Task: estimate the r2SCAN result for an O atom (bonded to 2 Ga and 1 Zn; 3.56 Å from the defect) at an O vacancy holding one H (charge -1; as H on metal; the missing O was bonded to 3 Ga; nearest metals Ga at 1.4 Å, Ga at 1.6 Å, Ga at 2.2 Å, Ga at 3.4 Å and Zn at 3.4 Å) in amorphous Ga-Zn-O with Ga:Zn = 2:1 (remark: such values missed their lab check; a learned potential made the glass; metals trap two of the electrons, and in HSE06 such forms are almost never as stable as charge +1).
Answer: oxygen-17 quadrupolar coupling C_Q 4.91 MHz and asymmetry parameter of the nuclear quadrupole interaction 0.83

Task: estimate the HSE06 on r2SCAN geometries result for an O atom (bonded to 3 In and 1 Ga at 2.10 to 2.19 Å) in amorphous In-Ga-O with In:Ga = 3:1 (pristine structure from quench run 4) (remark: such values missed their lab check; a learned potential made the glass).
Answer: oxygen-17 quadrupolar coupling C_Q -1.65 MHz